DFT-r2SCAN gives Ti<sub>2</sub>FeP in P2<sub>1</sub>/m a largest spin moment within a sphere of 1.67 μB.